{"compound": "AgK5P2", "space_group": "P63/mmc", "method": "DFT-HSE06", "computed minimum direct energy gap [eV]": 1.20, "computed band gap with SOC [eV]": 1.13}